Relaxed structures from a DFT study of SiH3SiH2 adsorbed on Ru/Si-terminated CsCl-type RuSi(110) precovered with 3.1 PF3 per nm²

They can include metastable forms and reference structures, such as a clean host or a free molecule. Learned potentials proposed many of the starting structures, and made any amorphous part.

A slab (F9H5P3Ru32Si34), relaxed in rev-vdW-DF2 with the first 32 atoms held:
83
Lattice="10.1525 0 0 -3.3842 9.5719 0 0 0 22.5" pbc="T T F"
Ru 0.846 1.196 6
Si 3.384 1.196 6
Ru 5.922 1.196 6
Si 8.46 1.196 6
Si 0 3.59 6
Ru 2.538 3.59 6
Si 5.076 3.59 6
Ru 7.614 3.59 6
Ru -0.846 5.982 6
Si 1.692 5.982 6
Ru 4.23 5.982 6
Si 6.768 5.982 6
Si -1.692 8.375 6
Ru 0.846 8.375 6
Si 3.384 8.375 6
Ru 5.922 8.375 6
Si 0 0 8.072
Ru 2.538 0 8.072
Si 5.076 0 8.072
Ru 7.614 0 8.072
Ru -0.846 2.393 8.072
Si 1.692 2.393 8.072
Ru 4.23 2.393 8.072
Si 6.768 2.393 8.072
Si -1.692 4.786 8.072
Ru 0.846 4.786 8.072
Si 3.384 4.786 8.072
Ru 5.922 4.786 8.072
Ru -2.538 7.179 8.072
Si 0 7.179 8.072
Ru 2.538 7.179 8.072
Si 5.076 7.179 8.072
Ru 0.803 1.228 10.123
Si 0.004 3.596 10.136
Ru 2.591 3.563 10.137
Ru 7.658 3.56 10.122
Ru -0.889 6.024 10.137
Ru 4.17 6.031 10.14
Ru 0.912 8.334 10.141
Si 3.379 1.169 10.157
Ru 5.905 1.209 10.171
Si 8.454 1.187 10.172
Si 5.085 3.612 10.152
Si 1.699 5.992 10.16
Si 6.745 5.968 10.157
Si -1.674 8.391 10.153
Si 3.395 8.391 10.201
Ru 5.939 8.364 10.171
Ru 0.802 4.724 12.121
Ru 5.896 4.785 12.085
Ru -0.836 9.546 12.085
Si 0.07 0.008 12.215
Si 1.715 2.359 12.186
Si 6.753 2.46 12.216
Si 3.363 4.778 12.236
Si 8.421 4.796 12.185
Si 0 7.157 12.236
Si 5.073 7.173 12.233
Si 1.688 9.567 12.233
Ru 7.642 0.043 12.259
Ru 9.305 2.392 12.308
Ru 4.212 2.382 12.353
Ru 2.545 7.182 12.367
Ru 7.606 7.158 12.354
H 7.641 0.03 14.015
Si 0.09 3.714 14.2
Si 8.595 1.379 14.359
P 4.077 2.333 14.555
P 7.606 7.01 14.555
P 2.542 7.199 14.598
H 1.05 3.031 15.122
H -0.873 4.391 15.124
H 9.577 0.693 15.241
F 3.019 1.377 15.233
H 7.624 2.073 15.248
F 7.059 5.69 15.23
F 5.308 1.895 15.436
F 3.734 3.653 15.354
F 1.773 6.089 15.415
F -1.188 7.126 15.355
F 3.914 7.108 15.381
F 6.782 8.02 15.44
F 1.96 8.452 15.369

A slab (F9H5P3Ru32Si34), relaxed in rev-vdW-DF2 with the first 32 atoms held:
83
Lattice="10.1525 0 0 -3.3842 9.5719 0 0 0 22.5" pbc="T T F"
Ru 0.846 1.196 6
Si 3.384 1.196 6
Ru 5.922 1.196 6
Si 8.46 1.196 6
Si 0 3.59 6
Ru 2.538 3.59 6
Si 5.076 3.59 6
Ru 7.614 3.59 6
Ru -0.846 5.982 6
Si 1.692 5.982 6
Ru 4.23 5.982 6
Si 6.768 5.982 6
Si -1.692 8.375 6
Ru 0.846 8.375 6
Si 3.384 8.375 6
Ru 5.922 8.375 6
Si 0 0 8.072
Ru 2.538 0 8.072
Si 5.076 0 8.072
Ru 7.614 0 8.072
Ru -0.846 2.393 8.072
Si 1.692 2.393 8.072
Ru 4.23 2.393 8.072
Si 6.768 2.393 8.072
Si -1.692 4.786 8.072
Ru 0.846 4.786 8.072
Si 3.384 4.786 8.072
Ru 5.922 4.786 8.072
Ru -2.538 7.179 8.072
Si 0 7.179 8.072
Ru 2.538 7.179 8.072
Si 5.076 7.179 8.072
Ru 0.772 1.244 10.123
Ru -0.81 5.93 10.104
Ru 0.888 8.329 10.111
Si -1.693 8.383 10.12
Si 3.377 8.358 10.136
Ru 5.896 8.389 10.082
Si 3.365 1.184 10.151
Ru 5.874 1.225 10.151
Si 8.444 1.184 10.194
Si -0.013 3.58 10.177
Ru 2.566 3.568 10.169
Si 5.083 3.591 10.192
Ru 7.6 3.578 10.199
Si 1.677 5.95 10.179
Ru 4.242 5.966 10.175
Si 6.799 6.006 10.164
Ru 2.505 0.008 12.052
Ru -2.477 7.23 12.056
Si 1.661 2.369 12.188
Ru 0.833 4.731 12.232
Si -1.651 4.817 12.213
Si 3.435 4.79 12.228
Si 5.162 7.203 12.174
Ru 4.123 9.429 12.158
Si 1.637 9.567 12.174
Si 6.748 2.341 12.257
Ru 2.456 7.096 12.322
Si -0.034 7.256 12.278
Si 6.747 9.516 12.275
Ru 9.254 2.312 12.371
Ru 4.224 2.382 12.37
Ru 5.969 4.858 12.367
H 0.863 4.701 13.975
Si 3.405 8.404 14.225
Si 1.6 6.159 14.354
P 3.943 2.079 14.551
P 9.389 2.104 14.589
P 6.215 5.144 14.55
F 3.41 0.69 15.08
F 6.806 6.506 15.089
H 0.452 6.807 15.068
H 4.392 7.752 15.143
F 0.302 1.102 15.199
H 2.424 9.056 15.155
F 8.151 1.571 15.408
F 2.919 2.982 15.35
F 7.158 4.197 15.392
H 2.477 5.552 15.395
F 5.162 2.217 15.543
F -0.4 3.331 15.512
F 4.963 5.07 15.511

A slab (F9H5P3Ru32Si34), relaxed in rev-vdW-DF2 with the first 32 atoms held:
83
Lattice="10.1525 0 0 -3.3842 9.5719 0 0 0 22.5" pbc="T T F"
Ru 0.846 1.196 6
Si 3.384 1.196 6
Ru 5.922 1.196 6
Si 8.46 1.196 6
Si 0 3.59 6
Ru 2.538 3.59 6
Si 5.076 3.59 6
Ru 7.614 3.59 6
Ru -0.846 5.982 6
Si 1.692 5.982 6
Ru 4.23 5.982 6
Si 6.768 5.982 6
Si -1.692 8.375 6
Ru 0.846 8.375 6
Si 3.384 8.375 6
Ru 5.922 8.375 6
Si 0 0 8.072
Ru 2.538 0 8.072
Si 5.076 0 8.072
Ru 7.614 0 8.072
Ru -0.846 2.393 8.072
Si 1.692 2.393 8.072
Ru 4.23 2.393 8.072
Si 6.768 2.393 8.072
Si -1.692 4.786 8.072
Ru 0.846 4.786 8.072
Si 3.384 4.786 8.072
Ru 5.922 4.786 8.072
Ru -2.538 7.179 8.072
Si 0 7.179 8.072
Ru 2.538 7.179 8.072
Si 5.076 7.179 8.072
Ru 0.773 1.235 10.142
Ru 5.881 1.222 10.144
Ru 7.667 3.539 10.14
Ru 4.18 6.009 10.122
Si 6.768 5.959 10.147
Ru 0.877 8.341 10.119
Ru 5.972 8.341 10.139
Si 3.37 8.363 10.135
Si 3.366 1.185 10.155
Si 8.448 1.184 10.177
Si -0.005 3.585 10.189
Ru 2.554 3.566 10.16
Si 5.1 3.607 10.155
Ru -0.867 5.986 10.167
Si 1.671 5.954 10.169
Si -1.679 8.403 10.161
Ru 2.527 0.04 12.092
Ru 5.943 4.804 12.082
Ru 4.15 9.427 12.142
Si 5.033 0.011 12.213
Si 1.665 2.377 12.231
Si 6.744 2.362 12.233
Ru 0.844 4.744 12.242
Si -1.693 4.785 12.231
Si 3.456 4.798 12.191
Si 5.129 7.144 12.193
Si -0.012 7.253 12.216
Si 6.746 9.57 12.231
Ru 4.243 2.406 12.349
Ru 2.452 7.123 12.303
Ru -2.508 7.189 12.35
Ru 9.237 2.35 12.369
H 0.85 4.735 13.993
Si 3.538 8.316 14.203
Si 1.895 6.006 14.343
P 4.18 2.382 14.554
P 9.175 2.377 14.6
P 7.556 7.22 14.554
H 4.51 7.504 15.008
H 2.94 5.247 15.088
H 2.695 8.98 15.238
F 4.397 1.03 15.338
F 2.87 2.808 15.326
F 6.762 6.087 15.311
F 6.947 8.465 15.314
F 8.047 1.573 15.361
F 0.246 1.852 15.444
F 5.205 3.268 15.364
F -1.173 3.751 15.363
H 1.014 6.626 15.369
F -1.268 7.134 15.4

A slab (F9H5P3Ru32Si34), relaxed in rev-vdW-DF2 with the first 32 atoms held:
83
Lattice="10.1525 0 0 -3.3842 9.5719 0 0 0 22.5" pbc="T T F"
Ru 0.846 1.196 6
Si 3.384 1.196 6
Ru 5.922 1.196 6
Si 8.46 1.196 6
Si 0 3.59 6
Ru 2.538 3.59 6
Si 5.076 3.59 6
Ru 7.614 3.59 6
Ru -0.846 5.982 6
Si 1.692 5.982 6
Ru 4.23 5.982 6
Si 6.768 5.982 6
Si -1.692 8.375 6
Ru 0.846 8.375 6
Si 3.384 8.375 6
Ru 5.922 8.375 6
Si 0 0 8.072
Ru 2.538 0 8.072
Si 5.076 0 8.072
Ru 7.614 0 8.072
Ru -0.846 2.393 8.072
Si 1.692 2.393 8.072
Ru 4.23 2.393 8.072
Si 6.768 2.393 8.072
Si -1.692 4.786 8.072
Ru 0.846 4.786 8.072
Si 3.384 4.786 8.072
Ru 5.922 4.786 8.072
Ru -2.538 7.179 8.072
Si 0 7.179 8.072
Ru 2.538 7.179 8.072
Si 5.076 7.179 8.072
Ru 0.786 1.244 10.14
Ru 5.878 1.238 10.137
Ru 7.681 3.547 10.14
Ru 4.188 6.013 10.122
Ru 0.89 8.345 10.123
Ru 5.976 8.349 10.138
Si 3.389 8.381 10.136
Si 3.36 1.182 10.157
Si 8.468 1.206 10.16
Si 0.011 3.605 10.2
Ru 2.554 3.578 10.171
Si 5.095 3.605 10.152
Ru -0.864 5.995 10.17
Si 1.685 5.973 10.172
Si 6.762 5.955 10.156
Si -1.684 8.398 10.153
Ru 2.513 -0.001 12.085
Ru 5.933 4.76 12.085
Ru 4.184 9.511 12.122
Si 5.036 0.01 12.187
Si 1.689 2.387 12.234
Si 6.769 2.37 12.235
Si 3.453 4.794 12.215
Si 8.456 4.78 12.232
Si 5.099 7.145 12.185
Si -0.015 7.247 12.215
Si 6.748 9.564 12.237
Ru 0.871 4.83 12.258
Ru 2.543 7.172 12.308
Ru -0.84 2.397 12.367
Ru 4.222 2.375 12.354
Ru 7.595 7.165 12.354
H 0.866 4.823 14.015
Si 3.472 8.501 14.2
Si 1.816 6.174 14.359
P 4.235 2.235 14.555
P -0.835 2.413 14.598
P 7.458 7.112 14.556
H 4.436 7.825 15.123
H 2.506 9.174 15.124
F 3.678 0.924 15.239
F 6.39 6.161 15.229
H 0.838 6.874 15.235
F 5.6 2.339 15.346
H 2.787 5.489 15.254
F 8.558 1.297 15.415
F 0.54 2.329 15.376
F 3.427 3.258 15.441
F 8.73 3.662 15.372
F -1.47 6.66 15.439
F 7.122 8.431 15.358

A slab (F9H5P3Ru32Si34), relaxed in rev-vdW-DF2 with the first 32 atoms held:
83
Lattice="10.1525 0 0 -3.3842 9.5719 0 0 0 22.5" pbc="T T F"
Ru 0.846 1.196 6
Si 3.384 1.196 6
Ru 5.922 1.196 6
Si 8.46 1.196 6
Si 0 3.59 6
Ru 2.538 3.59 6
Si 5.076 3.59 6
Ru 7.614 3.59 6
Ru -0.846 5.982 6
Si 1.692 5.982 6
Ru 4.23 5.982 6
Si 6.768 5.982 6
Si -1.692 8.375 6
Ru 0.846 8.375 6
Si 3.384 8.375 6
Ru 5.922 8.375 6
Si 0 0 8.072
Ru 2.538 0 8.072
Si 5.076 0 8.072
Ru 7.614 0 8.072
Ru -0.846 2.393 8.072
Si 1.692 2.393 8.072
Ru 4.23 2.393 8.072
Si 6.768 2.393 8.072
Si -1.692 4.786 8.072
Ru 0.846 4.786 8.072
Si 3.384 4.786 8.072
Ru 5.922 4.786 8.072
Ru -2.538 7.179 8.072
Si 0 7.179 8.072
Ru 2.538 7.179 8.072
Si 5.076 7.179 8.072
Ru 0.801 1.217 10.117
Si 3.383 1.179 10.148
Si -0.013 3.57 10.143
Ru 2.578 3.555 10.148
Ru 7.65 3.553 10.119
Ru -0.894 6.009 10.148
Ru 4.159 6.011 10.142
Si 6.751 5.975 10.149
Ru 0.898 8.317 10.141
Ru 5.894 1.2 10.156
Si 8.436 1.162 10.16
Si 5.091 3.621 10.162
Si 1.676 5.959 10.191
Ru 5.935 8.35 10.157
Si -1.667 8.4 10.16
Si 3.373 8.36 10.173
Ru 2.584 0.032 12.088
Ru 5.94 4.838 12.09
Si 0.07 0.021 12.182
Si 1.74 2.36 12.227
Si 6.767 2.466 12.185
Ru 0.731 4.628 12.163
Si 3.363 4.751 12.233
Si 8.412 4.825 12.228
Si -0.024 7.147 12.231
Si 5.047 7.165 12.232
Si 1.69 9.537 12.229
Ru 4.187 9.514 12.218
Ru 9.237 2.28 12.295
Ru 4.278 2.418 12.354
Ru 2.475 7.085 12.375
Ru -2.53 7.238 12.354
H 4.172 9.492 13.953
Si -0.024 3.588 14.219
Si 8.497 1.259 14.327
P 4.417 2.381 14.556
P 2.388 6.968 14.603
P -2.588 7.382 14.556
H -1.036 4.207 15.124
H 9.444 0.542 15.227
H 7.496 1.921 15.211
H 0.901 2.88 15.151
F -1.903 8.627 15.247
F 4.987 1.093 15.28
F 5.321 3.458 15.275
F 2.892 5.654 15.327
F 0.985 7.062 15.328
F 6.166 7.459 15.293
F 3.148 2.546 15.472
F -1.961 6.279 15.485
F 3.151 8 15.522

A slab (F9P3Ru32Si32), relaxed in rev-vdW-DF2 with the first 32 atoms held:
76
Lattice="10.1525 0 0 -3.3842 9.5719 0 0 0 22.5" pbc="T T F"
Ru 0.846 1.196 6
Si 3.384 1.196 6
Ru 5.922 1.196 6
Si 8.46 1.196 6
Si 0 3.59 6
Ru 2.538 3.59 6
Si 5.076 3.59 6
Ru 7.614 3.59 6
Ru -0.846 5.982 6
Si 1.692 5.982 6
Ru 4.23 5.982 6
Si 6.768 5.982 6
Si -1.692 8.375 6
Ru 0.846 8.375 6
Si 3.384 8.375 6
Ru 5.922 8.375 6
Si 0 0 8.072
Ru 2.538 0 8.072
Si 5.076 0 8.072
Ru 7.614 0 8.072
Ru -0.846 2.393 8.072
Si 1.692 2.393 8.072
Ru 4.23 2.393 8.072
Si 6.768 2.393 8.072
Si -1.692 4.786 8.072
Ru 0.846 4.786 8.072
Si 3.384 4.786 8.072
Ru 5.922 4.786 8.072
Ru -2.538 7.179 8.072
Si 0 7.179 8.072
Ru 2.538 7.179 8.072
Si 5.076 7.179 8.072
Ru 0.789 1.237 10.148
Ru 5.87 1.24 10.132
Ru 2.589 3.546 10.131
Ru 7.672 3.549 10.148
Ru -0.905 6.016 10.132
Ru 4.224 5.986 10.089
Ru 5.981 8.341 10.132
Ru 0.852 8.371 10.089
Si 3.371 1.172 10.166
Si 8.443 1.172 10.174
Si 0.017 3.614 10.176
Si 5.087 3.612 10.165
Si 1.695 5.987 10.167
Si 6.75 5.962 10.166
Si -1.674 8.393 10.165
Si 3.382 8.372 10.165
Ru 0.863 4.811 12.095
Ru 5.914 4.783 12.109
Ru 2.54 7.181 12.126
Ru 4.213 9.548 12.091
Ru -0.845 9.563 12.108
Si 1.697 2.42 12.214
Si 6.768 2.374 12.215
Si -1.668 4.799 12.215
Si 6.751 9.565 12.214
Ru 4.226 2.387 12.333
Si 3.38 4.817 12.268
Si 0.03 7.185 12.269
Si 5.05 7.178 12.271
Ru 7.61 7.174 12.333
Si 1.701 9.548 12.271
Ru 9.306 2.39 12.363
P 4.197 2.362 14.55
P 9.294 2.369 14.581
P 7.592 7.143 14.55
F 3.55 1.127 15.292
F 8.482 1.251 15.338
F 6.655 6.111 15.292
F 0.5 2.217 15.372
F 5.555 2.406 15.356
F 3.451 3.499 15.351
F 8.734 3.614 15.377
F -1.238 6.841 15.355
F 7.16 8.434 15.352
